Calculated properties

## MgCd3Te4 [P-4m2]
r2SCAN meta-GGA results
calculated lowest direct band-gap energy E_dir: 1.543 eV

## YBiC3N6 [Cm, No. 8]
PET-OMAD-S (machine-learned potential) results
enthalpy of formation: -0.4 eV/atom